Calculated properties

With r²SCAN, we obtain for HfZr2Pd4Sb4 (space group Pm) a mean Bader basin volume (Hf) of 15.5 Å³, a mean Bader basin volume (Zr) of 15.3 Å³, a mean Bader basin volume (Pd) of 19.9 Å³ and a mean Bader basin volume (Sb) of 26.1 Å³. Calculations on VPt2Zn (space group P4/mmm, tetragonal) with r²SCAN yield a mean Bader basin volume (V) of 9.6 Å³, a mean Bader basin volume (Pt) of 18.6 Å³ and a mean Bader basin volume (Zn) of 10.5 Å³. Calculations on MgPdF6 (space group P-31c, trigonal) with r²SCAN yield a mean Bader basin volume (Mg) of 4.6 Å³, a mean Bader basin volume (Pd) of 10.2 Å³ and a mean Bader basin volume (F) of 13.2 Å³. Calculations on NbPt5 (space group Cmmm) with r²SCAN yield a mean Bader basin volume (Nb) of 11.3 Å³ and a mean Bader basin volume (Pt) of 16.4 Å³. With r²SCAN, we obtain for Sc3Zr4TaN8 (space group R-3m, rhombohedral) a mean Bader basin volume (Sc) of 8.7 Å³, a mean Bader basin volume (Zr) of 11.3 Å³, a mean Bader basin volume (Ta) of 11.4 Å³ and a mean Bader basin volume (N) of 12.7 Å³. Calculations on Fr2S2O6 (space group P63mc) with r²SCAN yield a mean Bader basin volume (Fr) of 41.9 Å³, a mean Bader basin volume (S) of 5.5 Å³ and a mean Bader basin volume (O) of 18.9 Å³. With r²SCAN, we obtain for Y3Ga8 (space group C2/m, monoclinic) a mean Bader basin volume (Y) of 16.8 Å³ and a mean Bader basin volume (Ga) of 21.0 Å³. Calculations on C-type RhP3O9 with r²SCAN yield a mean Bader basin volume (Rh) of 11.7 Å³, a mean Bader basin volume (P) of 2.8 Å³ and a mean Bader basin volume (O) of 14.9 Å³.